{"formula": "Nb₅TaS₆", "sg": "P3̄1m", "xc": "HISS", "theoretical band gap [eV]": 0.00}
{"formula": "BiCa₄S₂Br", "sg": "I4/mmm", "xc": "DFT-LDA", "theoretical band gap [eV]": 1.02}
{"formula": "AlScO₃", "sg": "P2₁/m", "case": "+1.5% biaxial strain in the (100) plane", "xc": "SCAN0", "theoretical band gap [eV]": 7.66}
{"formula": "AlGaB₃N₅", "sg": "R3m", "xc": "vdW-DF-C09", "theoretical band gap [eV]": 2.50}
{"formula": "Ni8Sn", "sg": "I4/mmm", "case": "+3% biaxial strain in the (001) plane, other dimensions held", "xc": "HSE06 hybrid DFT", "remark": "doubtful: it relaxed to a cell whose proportions differ from the given one's by over 8%", "theoretical band gap [eV]": 0.00}
{"formula": "FeCuI₄", "sg": "I4̄", "xc": "B1WC", "remark": "not the ground state", "theoretical band gap [eV]": 1.28}
{"formula": "SnTiNb₂S₈", "sg": "P1̄", "case": "+1.5% uniaxial strain along [001]", "xc": "HSE06+D3(BJ)", "theoretical band gap [eV]": 0.00}
{"formula": "TaLaPO", "sg": "P4/nmm", "xc": "GGA-PBEsol", "theoretical band gap [eV]": 0.00}
{"formula": "YSc3O8", "sg": "Cm", "case": "+1.6% biaxial strain in the (010) plane", "xc": "r2SCAN0", "theoretical band gap [eV]": 6.31}
{"formula": "PdRhBa₂", "sg": "R3m", "case": "+2.25% uniaxial strain along [1-100]", "xc": "optB88-vdW", "theoretical band gap [eV]": 0.00}
{"formula": "Sn₃AuNi₄", "sg": "P4/mmm", "xc": "HSE06 hybrid DFT", "theoretical band gap [eV]": 0.00}
{"formula": "Al₂TaTi", "sg": "Pmmm", "xc": "r2SCAN meta-GGA", "theoretical band gap [eV]": 0.00}
{"formula": "HgBeS₂", "sg": "Cm", "case": "+0.75% biaxial strain in the (001) plane", "xc": "r2SCAN+D3(BJ)-ATM", "theoretical band gap [eV]": 1.49}
{"formula": "monoclinic Ga₂S₃", "case": "-0.5% uniaxial strain along [010]", "xc": "DFT-LDA", "theoretical band gap [eV]": 1.54, "lab value": "unstrained Ga2S3 (Cc): band gap = 3.2 eV"}
{"formula": "Cu2InAlTe2Se2", "sg": "P1", "xc": "r2SCAN meta-GGA", "theoretical band gap [eV]": 0.78}
{"formula": "Zr₂TiBa₃O₉", "sg": "P3̄m1", "xc": "HSE06 hybrid DFT", "theoretical band gap [eV]": 4.09}
{"formula": "Cd3ZnS2Te2", "sg": "P3m1", "case": "at 6 GPa", "xc": "r2SCAN0", "theoretical band gap [eV]": 1.97}
{"formula": "In₂C₃N₆", "sg": "C2/m", "case": "+3% uniaxial strain along [100]", "xc": "GW (G0W0 from r2SCAN)", "theoretical band gap [eV]": 2.57}
{"formula": "Cd₃BeSe₂Te₂", "sg": "Pmm2", "case": "on the lattice of BeHg3Se2Te2", "xc": "TM", "theoretical band gap [eV]": 0.84}
{"formula": "MoVN", "sg": "P31m", "case": "on the lattice of TiMoN", "xc": "HSE06 hybrid DFT", "theoretical band gap [eV]": 0.00}
{"formula": "NiCs₂F₅", "sg": "P4/mmm", "case": "-1.2% uniaxial strain along [001]", "xc": "sX-LDA", "theoretical band gap [eV]": 3.42}
{"formula": "TiHfN", "sg": "Cmmm", "xc": "HSE06 hybrid DFT", "theoretical band gap [eV]": 0.00}
{"formula": "VTi₂", "sg": "P3̄m1", "xc": "HSE06 hybrid DFT", "theoretical band gap [eV]": 0.00}
{"formula": "CuSrLiF₆", "sg": "P312", "case": "+1.5% uniaxial strain along [1-100]", "xc": "GGA-PBEsol", "theoretical band gap [eV]": 1.09}
{"formula": "AgAuIn2", "sg": "P4/mmm", "case": "at 10 GPa", "xc": "GGA-PBEsol", "theoretical band gap [eV]": 0.00}
{"formula": "As4Te3", "sg": "R-3m", "case": "at 1.5 GPa", "xc": "r2SCAN+D4", "theoretical band gap [eV]": 0.00}
{"formula": "NbNi5", "sg": "Cmmm", "xc": "MGGAC", "theoretical band gap [eV]": 0.00}
{"formula": "SnSiSe₃", "sg": "P2₁/c", "xc": "DFT-LDA", "theoretical band gap [eV]": 1.52}
{"formula": "BaLaCuSe3", "sg": "Cmcm", "xc": "HSE06 hybrid DFT", "theoretical band gap [eV]": 2.02}
{"formula": "Ag2InBS4", "sg": "I-4", "case": "+1% biaxial strain in the (001) plane", "xc": "GW (G0W0 from HSE06)", "theoretical band gap [eV]": 2.45}
{"formula": "Bi₂S₃", "sg": "R3̄c", "case": "+1.6% uniaxial strain along [0001]", "xc": "HSE06 hybrid DFT", "theoretical band gap [eV]": 1.63, "lab value": "unstrained Bi2S3 (orthorhombic, Pnma): band gap = 1.3 eV"}
{"formula": "ordered In₀.₅Al₀.₅Sb", "sg": "P3m1", "case": "+4.5% biaxial strain in the (11-20) plane, other dimensions held", "xc": "HSE06 hybrid DFT", "remark": "doubtful: the gap is so narrow that the bands may be crossed or inverted", "theoretical band gap [eV]": 0.12}